| Crystal | Space group | Case | Method | Remark | Result | measured |
|---|---|---|---|---|---|---|
| Ga3AlO6 | Cm | neutral Ga-on-Al antisite, 40-atom cell, from the pure elements | PET-OMat-S (machine-learned potential) | - | E_f 2.94 eV | - |
| hexagonal diamond Si | P63/mmc | (11-20) surface, 11.4 Å film, hydrogen-capped | DFT-LDA | - | theoretical Eg (direct) 1.267 eV | bulk Si (Fd-3m): smallest direct gap 3.4 eV (298 K, at Γ) |
| Ca3SnH2 | Cmcm | neutral tin vacancy, 24-atom cell | r²SCAN | doubtful: the moment doesn't fit the electron count, so bands are partly filled on this k-mesh | total spin moment per cell 1.594 Bohr magnetons; maximum spin magnetic moment on a single atom 0.101 Bohr magnetons | - |
| GaAl3P3As | R3m | - | DFT-LDA | - | volume per atom 20.6 Å3/atom | - |
| ordered Sc0.75Al0.25N | C2/m | neutral scandium vacancy (site 1 of 2), 32-atom cell, from the pure elements | SevenNet-l3i5 (machine-learned potential) | - | E_f 7.89 eV | - |
| GeSiCSn | P3m1 | nitrogen at the carbon position, 25% N | PBE+D3(BJ) | - | density of electronic states g(E) within roughly 0.4 eV on either side of the Fermi level 0.170 states/eV per atom | - |
| La2HfTiO7 | Imma | - | MACE-MPA-0 (machine-learned potential) | - | transverse acoustic velocity vT in polycrystalline form 3.547 km/s; θD from the mean sound velocity 492.5 K | - |
| PbHgS2 | R3m | (11-20) facet, 6.1 Å film | GGA-PBEsol | - | conduction band minimum below the vacuum level 4.06 eV | - |